First-principles data

a-InGaZnO (In:Ga:Zn = 2:1:2), O atom (bonded to 2 In and 1 Ga; 3.09 Å from the defect) at an O vacancy (charge +2; the missing O was bonded to 2 In and 1 Ga; nearest metals Ga at 2.0 Å, In at 2.4 Å, In at 2.4 Å, Zn at 3.1 Å and Ga at 3.3 Å)
functional: HSE06 on r²SCAN geometries
remark: such values missed their lab check; a learned potential made the glass
¹⁷O C_Q: 5.36 MHz

AbC CbA-stacked bilayer CaI2 with antiparallel layer orientation, site letters run upward through the stack, cations lowercase and anions uppercase
functional: HSE06-D3(BJ) on r²SCAN+rVV10 geometries
remark: not checked against measurements; sensitive to the layer spacing, which this method didn't relax
total energy relative to the AbC AcB stacking: 109.84 meV per unit cell

slab of Ge(111) whose top-layer atoms are each capped with one H, etch step (*Ge)GeHF2 + H2O(g) → *GeH + GeHF2(OH)(g) (H2O breaking the last Ge-Ge back bond), computational cell spanning 1.25 nm² in the surface plane
functional: r²SCAN+rVV10
change Δp in the outward component of the cell's electric dipole moment from the starting surface to the activated complex: 0.42 e Å
transition-state Hirshfeld charge of the reacting oxygen atom: -0.17 e
transition-state Hirshfeld charge of the reacting hydrogen atom: 0.06 e
change in outward dipole moment per cell after the reaction step and removal of any gaseous product, relative to the surface before the step: 0.27 e Å

tantalum (Ta) (space group P4_2/mnm, No. 136), substitutional Be (Be_Ta), most favorable crystallographically distinct site
functional: r²SCAN
remark: not checked against measurements
Be defect formation energy (reference: elemental bulk Be): 0.44 eV

Q³ α-cristobalite SiO2(101) surface (4.9 SiOH nm⁻²), band of the bend of OH bonded to Si (mixed with the Si-O stretch of OH bonded to Si; motion of the slab's own bonds; the higher in wavenumber of 2 such; one mode per cell) at the reacting site before the step O-MoOCl3* + H → O-MoOCl2* + HCl (earlier: MoOCl4 binds at O-H and loses Cl as HCl), cell covering 1.6 square nanometres
functional: r²SCAN+rVV10
remark: not checked against measurements
absolute IR intensity A per cell (E-field perpendicular to the surface): 30 km/mol

amorphous InGaZnO4, O atom (neighbours Ga at 1.86 Å (which has 5 O), Ga at 1.89 Å (5 O), In at 2.16 Å (5 O)), defect-free, quenched sample 6, 1 eV broadening, energy scale calibrated to ZnO's measured peak
functional: r²SCAN with a full core hole
remark: not checked against measurements; a learned potential made the glass
oxygen K-edge photoabsorption cross section at peak 1 of 3: 0.97 Mb
maximum cross-section σ_max of O K-edge absorption peak 2 of 3: 0.67 Mb
O K-edge XANES intensity at the top of peak 3 of 3 (as a cross section): 0.76 Mb

CH3CH2I(a) → CH3CHI(a) + H(a) on the Ru(0001) surface with a preadsorbed oxygen density of 9.8 atoms/nm², 1.02 nm² of surface per periodic cell
functional: optB88-vdW//rev-vdW-DF2
remark: not checked against measurements
surface reaction energy ΔE, each adsorbate in its own cell: 0.72 eV

cubic Sc2O3 (space group Ia-3), C migration by the interstitial mechanism, path: the lowest for long-range travel, charge -2
functional: r²SCAN
remark: a rival form or path lies close; it may have changed its form; not checked against measurements
minimum hopping barrier among orientations at ε_biaxial = -2% in the (001) plane: 1.997 eV
minimum hopping barrier among orientations at ε_biaxial = +2% in the (001) plane: 2.142 eV

Zn(C2H5)2(ads) on Mo(110) with an initial acetylacetonate coverage of 2.3 per nm², 1.75 nm² cell, acac: acetylacetonate
functional: r²SCAN+rVV10//rev-vdW-DF2
remark: the same calculation in rev-vdW-DF2 missed its lab check on clean surfaces; it may split as it lands; the layer has a lower arrangement that the search missed
ΔE_ads (negative for stable adsorption): -1.65 eV

alpha-gallium nitride, Li-S pair (Li_Ga–S_N), charge +1, spin 1, about Cs symmetry, nucleus: Li with 3 N at 1.88 to 2.13 Å, 1 S at 2.29 Å and 1 Ga at 2.69 Å, part of the defect, 2.12 Å from the atom with the most spin
functional: PBEsol on HSE06 geometries
remark: rough, as it's sensitive to the k-mesh
⁷Li Fermi contact coupling A_iso: 1.54 MHz
⁷Li dipolar hyperfine coupling T (A∥ = a_iso + 2T): 1.22 MHz

protonolysis reaction SiH2I2(g) + CH3CH(CH3)OH(g) → SiH2IOCH(CH3)2(g) + HI(g)
functional: r²SCAN-D4//ωB97X-D3(BJ)
remark: the same calculation in ωB97M-V missed its lab check on activation energies
activation enthalpy at 298 K relative to the separated reactants on the singlet surface: 8.2 kJ mol⁻¹

wurtzite-type ZnO containing Sn at 2.08% of cation sites and charge-balancing cation vacancies at 2.08% of cation sites, fully relaxed Zn46SnO48 supercell, one special quasi-random structure
functional: DFT-LDA
remark: not checked against measurements
lattice parameter a: 3.200 Å
lattice constant c: 5.143 Å